Computed values

r2SCAN run on trigonal PbSc4Te7 in #164 finished: conduction-band effective mass = 0.78 mₑ
LDA run on monoclinic ordered AlP0.625As0.375 in #6 (remark: doubtful) finished: conduction-band effective mass = 0.32 mₑ
r2SCAN run on hexagonal HfSiC2 in #186 finished: conduction-band effective mass = 0.34 mₑ
r2SCAN run on Pb2TiSnO6 in P4mm (remark: doubtful) finished: conduction-band effective mass = 0.82 mₑ